crystal & symmetry & case & observed & method & remark & result \\
\hline
SnSi11 & C222 & at 6 GPa & - & DFT-r2SCAN & - & longest Sn bond length in the first coordination shell 2.770 angstrom; dilatation ΔV/V -5.185 % \\
InAuS₃ & No. 9 & - & - & DFT-PBEsol & - & unit cell dimension a 5.884 angstrom; lattice parameter b 12.62 angstrom; unit cell dimension c 6.424 angstrom; crystallographic density Dx 5.860 g cm⁻³; nearest-neighbor distance averaged over all atoms 2.398 angstrom; conventional unit cell angle β 104.2 ° \\
rock-salt SrSe & Fm-3m & +2% biaxial strain in the (001) plane & - & DFT-PBEsol & doubtful & CBM effective mass 0.39 m_0 \\
Fe₄Co₃Ni & No. 25 & biaxially strained by +2% in the (010) plane & - & SevenNet-l3i5 (machine-learned potential) & - & average volume per atom 12 Å³ per atom \\
YIr₅ & No. 191 & - & - & DFT-r2SCAN & - & lowest optical phonon frequency at Γ (imaginary shown as negative) -45.31 cm⁻¹ \\
WMoTe₄ & No. 51 & -0.5% uniaxial strain parallel to [001] & - & rVV10 & - & strain energy 0.226 meV atom⁻¹; uniaxial stress (+ tensile, − compressive) -0.546 GPa \\
HfGeW₂O₁₀ & No. 25 & biaxially strained by -2% in the (001) plane & - & DFT-PBEsol & - & average volume per atom 12 Å³ per atom \\
SnSi₃C₄ & No. 156 & biaxially strained by -3% in the (0001) plane & - & LAK & - & theoretical direct gap Eg,dir 2.646 eV \\
EuTe & No. 225 & - & ordered moment 6.94 μB (NaCl type, for Eu, extrapolated to 0 K) & DFT-PBEsol & - & average Fermi velocity 1.568 10⁵ m/s; max. atomic spin moment ms 6.597 μB \\
MnFeBO₄ & No. 62 & - & - & PBE+U & - & max. atomic spin moment ms 4.600 μB \\
Sn₂Ge₃SiN₈ & No. 12 & -0.8% uniaxial strain parallel to [100] & - & MACE-MPA-0 (machine-learned potential) & - & strain energy 0.672 meV atom⁻¹; uniaxial stress (+ tensile, − compressive) -2.454 GPa \\
4H-SiC & No. 186 & - & a = 3.08 Å (4H, may contain about 1 at% Al, X-ray diffraction), density 3.21 g/cm³ (4-layer polytype, ceramic, sintered, mixed 4H/6H, powder with 0.6 wt% O) & DFT (LDA) & - & unit cell dimension a 3.066 angstrom; unit cell dimension c 10.04 angstrom; crystallographic density Dx 3.259 g cm⁻³; nearest-neighbor distance averaged over all atoms 1.877 angstrom; minimum first-shell distance around C 1.876 angstrom; longest C bond length in the first coordination shell 1.887 angstrom \\